Crystal, Space group, Case, Functional, Remark, Result
Pt4TiSSe9, #156, on the lattice of Hf4TiSSe9, HSE06 hybrid DFT, -, calculated lowest direct band-gap energy E_dir 0.621 eV
Ti3CoPt2Si3, #156, -, r2SCAN meta-GGA, -, volume per atom 16.3 Å³ per atom
YbNi2Ge2, #139, +1.5% uniaxial strain along [001], r2SCAN meta-GGA, -, DOS within ~0.2 eV of EF 0.605 states/eV per atom; ΔE vs. the undeformed cell 1.265 meV per atom; σ_uniaxial (tensile > 0) 1.655 GPa
TiZrVS6, #156, on the lattice of HfZrVS6, DFT-LDA, -, magnetic moment 0.11 μB per atom
Pt3Ni4Cu, #139, at 15 GPa, EAM (force field), -, volume per atom 11.3 Å³ per atom
PrMo2Si2C, P4/mmm, -2.25% biaxial strain in the (001) plane, r2SCAN+rVV10, 4f levels left out, calculated energy band gap 0.00 eV
high-pressure uranic oxide, -, +5.4% shear strain between [100] and [010], DFT (PBEsol), without LO-TO splitting, highest-frequency Γ mode without LO–TO splitting 781 1/cm
Te3Se4, #12, at 1.5 GPa, HSE06+D3(BJ), doubtful, calculated lowest direct band-gap energy E_dir 0.523 eV
Sc6C, #162, -, DFT (PBEsol), -, elastic modulus C33 118.4 GPa; elastic modulus C44 20.47 GPa; Poisson's ratio (Voigt–Reuss–Hill average) 0.304; vL (polycrystal) 5.559 km/s; S-wave velocity of the polycrystalline material 2.951 km/s; θD from elastic constants 353.9 K
VCrO2, #166, -, SOGGA, not the ground state, formation energy per atom -1.55 eV/atom
LaScPtCoZn4, #38, -, HSE06 hybrid DFT, -, volume per atom 18.3 Å³ per atom
C5Br8F4N2O, #15, -, HSE06 hybrid DFT, -, calculated energy band gap 3.97 eV